DFT results

ωB97M-V//ωB97X-D3(BJ) gives gaseous Te(OH)(OMe) (name: hydroxo(methoxo)tellurium) a Te 5p contribution to the orbital from which the electron is removed in vertical ionisation of 88 %, an O 2p contribution to the orbital from which the electron is removed in vertical ionisation of 8 % and an RMS radius of the vertically ionized orbital of 1.6 angstrom. ωB97M-V//ωB97X-D3(BJ) gives gaseous Te(NCO)2 (name: bis(isocyanato)tellurium) a Te 5p contribution to the orbital from which the electron is removed in vertical ionisation of 82 %, a N 2p contribution to the orbital from which the electron is removed in vertical ionisation of 11 % and an RMS radius of the vertically ionized orbital of 1.8 angstrom. ωB97M-V//ωB97X-D3(BJ) predicts that gaseous TeCl3 (name: tellurium trichloride) has a Te 5p contribution to the orbital from which the electron is removed in vertical ionisation of 54 %, a Cl 3p contribution to the orbital from which the electron is removed in vertical ionisation of 42 % and an RMS radius of the vertically ionized orbital of 2.0 angstrom. ωB97M-V//ωB97X-D3(BJ) gives gaseous TeMe(SH) (name: methyl(sulfanyl)tellurium) a Te 5p contribution to the orbital from which the electron is removed in vertical ionisation of 92 %, a H 1s contribution to the orbital from which the electron is removed in vertical ionisation of 4 % and an RMS radius of the vertically ionized orbital of 1.7 angstrom.